First-principles data

According to LAK on r²SCAN geometries, a Ga atom (bonded to 4 O; to 5 O without the defect; 2.22 Å from the defect) at an O vacancy holding two H (charge +2; as one H on metal and a hydroxyl; the missing O was bonded to 3 Ga; nearest metals Ga at 2.0 Å, Ga at 2.2 Å, Ga at 2.6 Å, Ga at 3.2 Å and Ga at 3.4 Å) in amorphous In-Ga-O with In:Ga = 1:5 (remark: such values missed their lab check; a learned potential made the glass) has a ⁷¹Ga quadrupole coupling C_Q (eQV_zz/h) of -23.0 MHz.
At the HSE06 on r²SCAN geometries level, a Ga atom (bonded to 4 O; 2.80 Å from the defect) at an O vacancy holding one H (charge -1; as H on metal; the missing O was bonded to 2 Ga and 2 Zn; nearest metals Ga at 1.8 Å, Zn at 2.5 Å, Ga at 2.9 Å, In at 3.3 Å and Zn at 3.5 Å) in low-density a-InGaZnO<sub>4</sub> model with ρ = 5.24 g·cm⁻³ (remark: such values missed their lab check; a learned potential made the glass; it may ionize in a larger cell; metals trap two of the electrons, and in HSE06 such forms are almost never as stable as charge +1; includes a lasting rearrangement of the glass) shows a ⁷¹Ga quadrupole coupling C_Q (eQV_zz/h) of 31.5 MHz.
At the LAK on r²SCAN geometries level, a Ga atom (bonded to 5 O at 1.89 to 2.02 Å) in In-Ga-Zn oxide (amorphous, 1:2:1 metal atomic ratio) (defect-free, melt-quenched sample 1) (remark: such values missed their lab check; a learned potential made the glass) shows a ⁷¹Ga quadrupole coupling C_Q (eQV_zz/h) of 14.9 MHz.
At the HSE06 on r²SCAN geometries level, a Ga atom (bonded to 5 O; 3.87 Å from the defect) at an O vacancy (charge 0; the missing O was bonded to 3 Ga; nearest metals Ga at 1.7 Å, Ga at 1.9 Å, Ga at 3.1 Å, Ga at 3.2 Å and Ga at 3.7 Å) in amorphous Ga<sub>2</sub>O<sub>3</sub> (remark: such values missed their lab check; a learned potential made the glass; includes a lasting rearrangement of the glass) shows a ⁷¹Ga quadrupole coupling C_Q (eQV_zz/h) of -20.8 MHz.
According to LAK on r²SCAN geometries, a Ga atom (neighbours O at 1.81, 1.83, 1.85 and 1.88 Å; nearest metal In at 3.20 Å; 3.94 Å from the defect) at an O vacancy (charge +2; the missing O was bonded to 3 In and 1 Ga; nearest metals Ga at 2.1 Å, In at 2.4 Å, In at 2.6 Å, Ga at 3.2 Å and In at 3.3 Å) in amorphous In-Ga-O with In:Ga = 2:1 (remark: such values missed their lab check; a learned potential made the glass) has a ⁷¹Ga quadrupole coupling C_Q (eQV_zz/h) of -11.2 MHz and a η (EFG) of 0.52.
At the r²SCAN with semicore states level, a Ga atom (bonded to 5 O at 1.87 to 2.02 Å) in amorphous Ga-Zn-O with Ga:Zn = 2:1 (defect-free, melt-quenched sample 2) (remark: such values missed their lab check; a learned potential made the glass) shows a ⁷¹Ga quadrupole coupling C_Q (eQV_zz/h) of -10.8 MHz.
According to r2SCAN meta-GGA, a Ga atom (bonded to 4 O; 2.53 Å from the defect) at interstitial H (charge -1; as H on metal; nearest metals Ga at 1.6 Å, Zn at 1.9 Å, Ga at 2.5 Å, Zn at 3.2 Å and Zn at 3.5 Å) in In-Ga-Zn oxide (amorphous, 1:3:6 metal atomic ratio) (remark: such values missed their lab check; a learned potential made the glass; usually not the lowest form at this charge) has a ⁷¹Ga quadrupole coupling C_Q (eQV_zz/h) of 12.6 MHz and a η (EFG) of 0.85.
At the LAK on r²SCAN geometries level, a Ga atom (bonded to 4 O at 1.82 to 1.86 Å) in In-Ga-Zn oxide (amorphous, 2:2:1 metal atomic ratio) (defect-free, melt-quenched sample 1) (remark: such values missed their lab check; a learned potential made the glass) shows a ⁷¹Ga quadrupole coupling C_Q (eQV_zz/h) of -14.2 MHz.
At the r2SCAN meta-GGA level, a Ga atom (bonded to 4 O; 3.34 Å from the defect) at interstitial H (charge -1; as a hydroxyl; nearest metals Ga at 2.5 Å, Ga at 2.7 Å, In at 2.8 Å, In at 3.0 Å and Ga at 3.2 Å) in amorphous In-Ga-Zn oxide (In:Ga:Zn = 2:3:1) (remark: such values missed their lab check; a learned potential made the glass; it may ionize in a larger cell; metals trap two of the electrons, and in HSE06 such forms are almost never as stable as charge +1) shows a ⁷¹Ga quadrupole coupling C_Q (eQV_zz/h) of 11.9 MHz and a η (EFG) of 0.75.
At the r2SCAN meta-GGA level, a Ga atom (bonded to 4 O at 1.84 to 1.94 Å) in amorphous Ga-Zn-O with Ga:Zn = 5:1 (defect-free, melt-quenched sample 1) (remark: such values missed their lab check; a learned potential made the glass) shows a ⁷¹Ga quadrupole coupling C_Q (eQV_zz/h) of -12.8 MHz and a η (EFG) of 0.74.
At the r2SCAN meta-GGA level, a Ga atom (bonded to 4 O at 1.83 to 1.88 Å) (the higher in coupling of 2 such) in amorphous In-Ga oxide (In:Ga = 1:1) (defect-free, quenched sample 4) (remark: such values missed their lab check; a learned potential made the glass) shows a ⁷¹Ga quadrupole coupling C_Q (eQV_zz/h) of 17.9 MHz and a η (EFG) of 0.15.
At the r2SCAN meta-GGA level, a Ga atom (with a share of the trapped electrons; neighbours O at 1.82, 1.89 and 2.00 Å; nearest metal Zn at 2.39 Å; 3.39 Å from the defect) at interstitial H (charge -1; as a hydroxyl; nearest metals Ga at 2.4 Å, Zn at 2.5 Å, Zn at 2.5 Å, Zn at 2.6 Å and Zn at 3.0 Å) in amorphous Ga-Zn oxide (Ga:Zn = 1:5) (remark: such values missed their lab check; a learned potential made the glass; it may ionize in a larger cell; metals trap two of the electrons, and in HSE06 such forms are almost never as stable as charge +1; includes a lasting rearrangement of the glass; the sign means little, as η is near 1) shows a ⁷¹Ga quadrupole coupling C_Q (eQV_zz/h) of 26.2 MHz and a η (EFG) of 0.86.
At the r2SCAN meta-GGA level, a Ga atom (bonded to 6 O; 3.86 Å from the defect) at interstitial H (charge -1; as a hydroxyl; nearest metals Ga at 2.4 Å, Zn at 2.5 Å, Zn at 2.5 Å, Ga at 2.8 Å and In at 3.0 Å) in In-Ga-Zn oxide (amorphous, 1:4:1 metal atomic ratio) (remark: such values missed their lab check; a learned potential made the glass; it may ionize in a larger cell; metals trap two of the electrons, and in HSE06 such forms are almost never as stable as charge +1) shows a ⁷¹Ga quadrupole coupling C_Q (eQV_zz/h) of -7.6 MHz and a η (EFG) of 0.67.
At the r2SCAN meta-GGA level, a Ga atom (bonded to 5 O at 1.87 to 2.22 Å) in In-Ga-Zn oxide (amorphous, 1:3:2 metal atomic ratio) (defect-free, melt-quenched sample 2) (remark: such values missed their lab check; a learned potential made the glass) shows a ⁷¹Ga quadrupole coupling C_Q (eQV_zz/h) of 38.8 MHz and a η (EFG) of 0.30.
According to LAK on r²SCAN geometries, a Ga atom (bonded to 4 O at 1.82 to 1.89 Å) in In-Ga-Zn oxide (amorphous, 4:2:3 metal atomic ratio) (defect-free, melt-quenched sample 6) (remark: such values missed their lab check; a learned potential made the glass) has a ⁷¹Ga quadrupole coupling C_Q (eQV_zz/h) of 18.2 MHz.
According to r2SCAN meta-GGA, a Ga atom (bonded to 4 O; to 5 O without the defect; 3.87 Å from the defect) at an O vacancy holding one H (charge -1; as H on metal; the missing O was bonded to 2 Ga and 1 Zn; nearest metals Ga at 1.6 Å, Ga at 1.7 Å, Zn at 2.1 Å, Zn at 2.6 Å and Zn at 3.5 Å) in amorphous Ga-Zn-O with Ga:Zn = 1:2 (remark: such values missed their lab check; a learned potential made the glass; metals trap two of the electrons, and in HSE06 such forms are almost never as stable as charge +1) has a ⁷¹Ga quadrupole coupling C_Q (eQV_zz/h) of 27.4 MHz and a η (EFG) of 0.37.
According to HSE06 on r²SCAN geometries, a Ga atom (bonded to 4 O; 3.70 Å from the defect) at an O vacancy (charge +2; the missing O was bonded to 1 In, 1 Ga and 2 Zn; nearest metals Zn at 1.7 Å, Zn at 2.1 Å, Ga at 2.3 Å, In at 2.7 Å and Zn at 3.1 Å) in amorphous In-Ga-Zn oxide (In:Ga:Zn = 1:1:4) (remark: such values missed their lab check; a learned potential made the glass) has a ⁷¹Ga quadrupole coupling C_Q (eQV_zz/h) of 17.4 MHz.
At the LAK on r²SCAN geometries level, a Ga atom (bonded to 4 O at 1.82 to 1.87 Å) in amorphous In-Ga-O with In:Ga = 3:1 (defect-free, melt-quenched sample 4) (remark: such values missed their lab check; a learned potential made the glass) shows a ⁷¹Ga quadrupole coupling C_Q (eQV_zz/h) of 9.1 MHz.
At the r2SCAN meta-GGA level, a Ga atom (bonded to 5 O at 1.83 to 2.12 Å) in amorphous In-Ga-O with In:Ga = 1:2 (defect-free, melt-quenched sample 1) (remark: such values missed their lab check; a learned potential made the glass) shows a ⁷¹Ga quadrupole coupling C_Q (eQV_zz/h) of -11.8 MHz and a η (EFG) of 0.64.
At the LAK on r²SCAN geometries level, a Ga atom (bonded to 4 O; 3.28 Å from the defect) at an O vacancy holding two H (charge 0; as two H on metals; the missing O was bonded to 2 In and 1 Zn; nearest metals In at 2.0 Å, Zn at 2.3 Å, In at 2.4 Å, Ga at 2.8 Å and Ga at 3.4 Å) in amorphous In-Ga-Zn oxide (In:Ga:Zn = 3:2:1) (remark: such values missed their lab check; a learned potential made the glass; the sign means little, as η is near 1) shows a ⁷¹Ga quadrupole coupling C_Q (eQV_zz/h) of 10.5 MHz.
At the HSE06 on r²SCAN geometries level, a Ga atom (neighbours O at 1.83, 1.88 and 1.89 Å; H at 1.55 Å; nearest metal In at 2.89 Å; 1.55 Å from the defect) at an O vacancy holding one H (charge -1; as H on metal; the missing O was bonded to 2 Ga and 1 Zn; nearest metals Ga at 1.6 Å, Zn at 2.0 Å, In at 3.0 Å, Zn at 3.2 Å and Zn at 3.4 Å) in In-Ga-Zn oxide (amorphous, 1:1:2 metal atomic ratio) (remark: such values missed their lab check; a learned potential made the glass; it may ionize in a larger cell; metals trap two of the electrons, and in HSE06 such forms are almost never as stable as charge +1; includes a lasting rearrangement of the glass) shows a ⁷¹Ga quadrupole coupling C_Q (eQV_zz/h) of -23.5 MHz and a η (EFG) of 0.63.